First-principles data

PBEsol on r2SCAN geometries run on orthorhombic Hf0.5Zr0.5O2 between TiN(111) electrodes, Si on Zr's site (2.1 Å into the orthorhombic Hf0.5Zr0.5O2 from the electrode's outer plane that the polarization points towards; nearest its centre are Si at 0.0 Å, O at 1.8 Å and Ti at 2.6 Å) in a stack (remark: atoms' shifts narrowly missed their lab check; one small model of the interface; includes a wider rearrangement of the stack; atoms move off their sites; the stack's own moments are left out) finished: initial-state Zr 3d BE with the defect minus that without it, for one atom 3.3 Å from the defect center = -0.67 eV, initial-state N 1s BE with the defect minus that without it, for one atom 3.4 Å from the defect center = 0.02 eV, initial-state Ti 2p BE with the defect minus that without it, for one atom 3.5 Å from the defect center = -0.47 eV, initial-state O 1s BE with the defect minus that without it, for one atom 3.6 Å from the defect center = -0.10 eV